Relaxed structures from a DFT study of Mg on Si's site next to interstitial Na in SiO2 (P3221)

They can include metastable forms and reference structures, such as a clean host or a free molecule. Learned potentials proposed many of the starting structures, and made any amorphous part.

A periodic cell (MgNaO96Si47, net moment 1 μB), relaxed in HSEsol:
145
Lattice="-12.3311 4.2716 0 -2.4662 -12.8149 0 7.3987 4.2716 10.8366" pbc="T T T"
Si -6.037 -10.594 0.005
Si -3.607 -6.396 0.013
Si -1.214 -2.082 0.048
Si -11.089 -2.022 0.034
Si -8.546 -6.301 0.059
Si -6.009 -2.083 0.07
Si -8.378 2.318 0.072
O -12.055 -6.253 0.422
O -12.018 2.387 0.533
O -4.592 -10.321 0.644
O -9.627 -1.667 0.615
O -7.109 -6.069 0.727
O -2.193 -6.095 0.712
O -7.002 2.561 0.831
O -4.639 -1.901 0.865
O -2.174 -11.126 1.128
O -4.654 -6.886 1.134
O -7.187 -2.5 1.076
O -9.537 1.794 1.059
O -9.601 -6.731 1.192
O -12.052 -2.466 1.233
O -4.56 1.714 1.17
O -2.121 -2.315 1.354
Si -11.107 -6.494 1.696
Si -10.991 2.027 1.719
Si -3.593 -10.79 1.813
Si -6.052 -6.536 1.848
Si -8.611 -2.209 1.752
Si -1.164 -6.468 1.884
Si -5.962 1.969 1.906
Si -3.573 -2.198 2.029
O -9.19 -3.56 2.389
O -11.462 0.676 2.448
O -11.559 -7.794 2.517
O -6.523 0.588 2.498
O -1.695 0.717 2.544
O -6.587 -7.845 2.607
O -1.649 -7.805 2.609
O -11.235 -5.177 2.607
O -3.932 -3.57 2.773
O 1.397 -1.068 2.81
O -3.474 -9.628 2.917
O -5.849 -5.331 2.879
O -8.465 -1.1 2.905
O -1.07 -5.274 2.954
O -3.587 -0.985 3.091
O -5.822 3.03 3.087
Si -10.273 -4.177 3.413
Si -0.101 -4.168 3.599
Si -7.517 -0.017 3.614
Si -10.041 4.293 3.585
Si -7.561 -8.498 3.712
Si -2.594 -8.526 3.677
Si -5.015 -4.278 3.74
Si -2.616 0.131 3.726
O -11.129 -2.992 4.09
O -8.697 -7.473 4.179
O -1.009 -3 4.221
O -8.444 1.137 4.235
O -5.996 -3.149 4.318
O 1.308 1.083 4.289
O -3.56 -7.454 4.393
O -3.481 1.296 4.419
O -9.567 -4.992 4.571
O -9.138 3.596 4.718
O -1.676 -9.211 4.801
O 0.806 -4.799 4.774
O -6.645 -0.673 4.789
O -1.67 -0.537 4.845
O -4.213 -4.98 4.949
O -4.187 3.785 4.947
Si -8.735 -6.208 5.21
Si 1.299 -6.23 5.32
Si -1.15 -1.941 5.423
Si -8.592 2.246 5.392
Si 1.258 2.209 5.437
Si -6.108 -2.028 5.462
Si -3.603 -6.331 5.552
O -7.286 -5.753 5.56
Si -3.691 2.393 5.587
O -9.536 -1.883 5.899
O -2.125 -6.047 6.114
O -4.665 -1.757 6.114
O 0.275 -1.726 6.12
O 2.694 2.4 6.104
O -7.176 2.511 6.099
O -2.283 2.664 6.332
O 0.362 -6.699 6.54
O -2.186 -2.497 6.519
O 2.714 -2.543 6.521
O -7.123 6.107 6.513
O -7.113 -2.508 6.621
O 0.203 1.775 6.571
O -4.532 -6.944 6.746
O -4.738 1.831 6.673
Mg -6.455 -6.584 6.951
Si -1.064 -6.501 7.231
Si -8.615 -2.316 7.151
Si 1.307 -2.251 7.233
Si -3.604 -2.23 7.221
Si 3.783 1.984 7.213
Si -6.229 1.946 7.273
Si -1.162 2.093 7.331
O 3.217 -7.958 7.823
O -6.723 0.494 7.762
O -1.47 -7.91 7.897
O -4.07 -3.591 7.92
O 0.796 -3.606 7.925
O 3.353 0.599 7.914
O -4.617 4.747 7.882
O -1.66 0.753 8.034
O 3.671 -5.438 8.281
O -3.479 -1.092 8.345
O -5.55 -5.705 8.398
O -1.028 -5.399 8.398
O 1.441 -1.121 8.364
O 3.81 3.12 8.36
O -0.922 3.237 8.468
O -6.308 2.886 8.583
Na -2.647 4.755 8.828
Si -7.615 -0.139 8.946
Si 2.326 -8.6 8.998
Si -4.892 -4.383 9.04
Si 2.413 -0.044 9.049
Si -0.104 -4.272 9.077
Si -2.594 0.002 9.103
Si -5.399 4.124 9.082
Si 0.146 4.284 9.096
O 1.445 -7.458 9.707
O -6.06 -3.468 9.677
O 3.907 -3.273 9.733
O 1.513 1.089 9.746
O -1.046 -3.174 9.768
O -3.581 1.054 9.805
O -0.764 5.426 9.793
O 6.044 0.91 9.922
O -6.659 -0.916 9.976
O 5.743 3.521 10.097
O -4.249 3.563 10.129
O 0.828 -4.952 10.197
O -3.88 -4.853 10.211
O 3.294 -0.756 10.181
O -1.641 -0.667 10.205
O 1.053 3.602 10.209
Si -6.143 -2.237 10.718

A periodic cell (MgNaO96Si47, charge -1), relaxed in HSEsol:
145
Lattice="-12.3311 4.2716 0 -2.4662 -12.8149 0 7.3987 4.2716 10.8366" pbc="T T T"
Si -13.308 -6.275 0.035
Si -8.493 -6.27 0.033
Si -3.519 -6.143 0.005
Si -11.03 -2.037 0.021
Si -1.243 -2.032 0.049
O -4.653 -10.695 0.439
O -11.737 -6.028 0.429
O -7.048 -5.918 0.655
O -2.099 -5.896 0.689
O -9.596 -1.751 0.687
O -4.678 -1.728 0.711
O -12.118 2.49 0.672
O -7.188 2.476 0.651
O -4.741 1.602 0.973
Na -4.507 -8.702 1.103
O -7.132 -2.5 1.102
O -9.652 1.707 1.081
O -4.596 -6.504 1.17
O -12.041 -2.515 1.179
O -2.264 -2.545 1.184
O -1.697 -11.052 1.306
O -9.422 -6.735 1.256
Si -6.092 1.983 1.72
Si -10.942 -6.482 1.75
Si -6.071 -6.382 1.83
Si -8.549 -2.237 1.807
Si -11.06 2.033 1.786
Mg -3.461 -11.179 1.875
Si -1.143 -6.498 1.853
Si -3.697 -2.292 1.866
O -6.442 -7.866 2.357
O -11.461 -7.833 2.448
O -4.25 -3.719 2.392
O -1.768 -7.833 2.454
O -9.038 -3.61 2.472
O 0.782 -3.589 2.504
O -6.617 0.684 2.5
O -1.629 0.052 2.572
O -5.866 3.178 2.772
O -10.954 -5.323 2.879
O 1.458 -1.093 2.884
O -3.67 -9.577 2.955
O -1.015 -5.402 3.02
O -8.426 -1.126 2.963
O -6.08 -5.388 3.077
O -3.713 -1.344 3.159
Si -7.403 -8.551 3.485
Si -9.977 4.328 3.541
Si -2.694 -8.547 3.602
Si -9.993 -4.258 3.593
Si -7.524 0.02 3.641
Si -5.099 -4.243 3.654
Si -0.106 -4.249 3.664
Si -2.659 -0.211 3.694
O -8.319 -7.406 4.13
O -3.555 1.046 4.224
O 1.392 1.132 4.236
O -3.522 -7.339 4.312
O -1.055 -3.151 4.343
O -10.867 -3.114 4.303
O -6.019 -3.098 4.292
O -8.49 1.121 4.298
O -4.065 3.583 4.643
O -1.694 -9.158 4.728
O -9.074 -4.966 4.707
O -9.062 3.651 4.696
O -4.143 -4.851 4.791
O 0.865 -4.881 4.783
O -6.584 -0.603 4.792
O -1.919 -0.751 5.042
Si -8.538 -6.349 5.319
Si -3.618 2.195 5.334
Si -6.068 -1.978 5.446
Si -8.586 2.292 5.4
Si 1.28 2.277 5.354
Si 1.339 -6.264 5.45
Si -3.633 -6.232 5.452
Si -1.213 -2.084 5.539
O 2.74 2.522 5.989
O -7.159 -6.074 6.088
O -2.204 -5.972 6.134
O -4.616 -1.797 6.103
O -2.205 2.435 6.057
O -7.146 2.523 6.07
O -9.578 -1.75 6.169
O 0.235 -1.774 6.166
O -7.154 5.874 6.351
O 0.265 -6.748 6.54
O -4.684 1.802 6.489
O 0.284 1.769 6.521
O -4.675 -6.71 6.587
O -7.096 -2.447 6.591
O 2.725 -2.44 6.557
O -2.159 -2.693 6.689
Si 3.781 1.951 7.065
Si -6.124 -6.502 7.243
Si -1.161 -6.501 7.234
Si -1.16 1.993 7.189
Si -6.099 2.056 7.197
Si -3.614 -2.315 7.255
Si 1.299 -2.253 7.265
Si -8.521 -2.217 7.294
O 3.196 0.613 7.737
O -1.673 -7.885 7.866
O -4.156 -3.682 7.885
O -9 -3.602 7.944
O 0.849 -3.641 7.936
O -1.644 0.644 7.915
O -6.607 0.721 7.935
O -4.132 4.947 7.939
O 4.002 3.043 8.207
O -1.065 3.147 8.311
O -6.001 3.19 8.332
O -6.086 -5.359 8.369
O -1.044 -5.395 8.396
O 3.921 -5.345 8.421
O -3.503 -1.146 8.356
O 1.404 -1.146 8.432
Si 2.322 -8.601 8.967
Si -5.118 -4.261 9.032
Si -2.585 -0.021 9.037
Si 2.361 0.023 8.972
Si -0.144 4.268 8.991
Si -0.076 -4.312 9.075
Si -7.447 0.013 9.111
Si -5.08 4.284 9.058
O 1.205 -7.568 9.48
O -5.972 -3.065 9.635
O -3.511 1.099 9.723
O 1.475 1.148 9.688
O -6.037 5.369 9.747
O -1.091 5.383 9.651
O -0.963 -3.179 9.789
O 3.934 -3.184 9.893
O 3.407 -0.581 10.04
O 0.78 3.621 10.14
O 0.857 -5.027 10.169
O -4.204 -4.946 10.168
O -1.639 -0.671 10.163
O -6.477 -0.618 10.21
O -4.159 3.59 10.179
O 5.623 3.572 10.178
Si 1.3 -6.515 10.709
Si 1.315 2.275 10.828
Si -1.217 6.496 10.806
